DFT results

The neutral In self-interstitial in Al2InP3 (space group P3m1, #156) (vs. pure elements, 24 atoms/cell) was studied in PET-OMat-S+D3(BJ) (machine-learned potential), where its E_form equals 3.92 eV.
A neutral Li interstitial in alpha-Sn (space group Fd-3m) (32-atom cell, from the pure elements) was studied in PET-OMAD-S (machine-learned potential), where its E_form equals -0.61 eV.
A neutral N vacancy in Hf5CN4 (space group I4/m) (30-atom cell, from the pure elements) was studied in PET-OMat-S (machine-learned potential), where its E_form equals 3.48 eV.
A neutral Au monovacancy in AuBiCuSn (space group P3m1, #156) (vs. pure elements, 36 atoms/cell) was studied in SevenNet-l3i5 (machine-learned potential), where its E_form equals 0.67 eV.
A neutral C monovacancy (site 5 of 5) in C5HfNb2Ta2 (space group Cm, #8) (vs. pure elements, 30 atoms/cell) was studied in DFT (r2SCAN), where its E_form equals 0.93 eV.
A neutral Ge monovacancy in antifluorite dicalcium germanide (supercell of 48 atoms, under germanium-rich conditions) was studied in DFT-LDA (remark: doubtful: it includes the strain energy of another functional's geometry), where its E_form equals 2.86 eV.
A neutral Zn-on-Cd antisite in MgCdZnO3 (space group P21) (24-atom cell, from the pure elements) was studied in DFT (r2SCAN) (remark: doubtful: it includes the strain energy of another functional's geometry), where its E_form equals -0.80 eV.
Within DFT (PBE), a neutral O vacancy (4-fold site) in NaLiCu2O4 (space group P-1) (24-atom cell, from the pure elements) is found to have an E_form of 1.70 eV.
Within DFT (r2SCAN), a neutral La vacancy in La2Pd5Au5 (space group P-3m1) (36-atom cell, from the pure elements) (remark: doubtful: it includes the strain energy of another functional's geometry) is found to have an E_form of 4.67 eV.
Within DFT (PBE), a neutral Sc vacancy (site 2 of 3) in YSc3Al2N6 (space group P3m1) (48-atom cell, from the pure elements) (remark: doubtful) is found to have an E_form of 9.04 eV.
A neutral Se monovacancy (site 2 of 2) in Ag3KSe2 (space group C2/m, #12) (vs. pure elements, 36 atoms/cell) was studied in MACE-MPA-0 (machine-learned potential), where its E_form equals 1.71 eV.
Within DFT (PBEsol), a neutral W monovacancy (next to 2 Ge and 8 Si) in Ge2Si4W3 (space group Fmm2, #42) (vs. pure elements, 27 atoms/cell) is found to have an E_form of 2.99 eV.